Calculations on vanadium at the Si position paired with interstitial H in 4H-silicon carbide (4H polytype, charge 0, Cs symmetry, local vibrational mode: the highest of 3, mainly a stretch of C-H) with DFT (r2SCAN) (remark: rough, as the stretch pulls hard on its neighbours) yield a deuterium isotopic shift Δν in the harmonic approximation (D substituted for the defect H) of -761.2 cm^-1, a H/D wavenumber ratio in the harmonic approximation on deuteration of the defect of 1.367 and a change in harmonic vibrational frequency when carbon-13 replaces one carbon-12 atom 1.11 Å from the defect's hydrogen of -7.1 cm^-1.
With DFT (r2SCAN), we obtain for interstitial H paired with interstitial N in silicon (charge 0, C1 symmetry, local vibrational mode: the 3rd highest of 4) (remark: the structure may be metastable in r2SCAN) a change in harmonic vibrational frequency on ¹⁵N labelling of the ¹⁴N atom of the defect of -25.7 cm^-1.
Calculations on Si on Hf's site next to interstitial O in monoclinic HfO2 (P21/c) (charge 0, at a 4-fold site of O, C1 symmetry, local vibrational mode: the highest of 2, mainly a stretch of O-O) with DFT (r2SCAN) (remark: its lab check passed, but had no case like this) yield a ν$_{harm}$(¹⁸O) − ν$_{harm}$(¹⁶O) for isotopic substitution of the defect O of -25.2 cm^-1 and a harmonic ¹⁶O → ¹⁸O isotope shift for an O atom 1.44 Å from the defect O atom of -28.6 cm^-1.
With DFT (r2SCAN), we obtain for As at the N position paired with interstitial H in gallium(III) nitride (charge +1, Cs symmetry, local vibrational mode: the highest of 4, mainly a stretch of N-H) a deuterium isotopic shift Δν in the harmonic approximation (D substituted for the defect H) of -846.0 cm^-1, a H/D wavenumber ratio in the harmonic approximation on deuteration of the defect of 1.369 and a Δω$_{harm}$ (¹⁴N → ¹⁵N at an N site 1.03 Å from the defect H) of -6.7 cm^-1.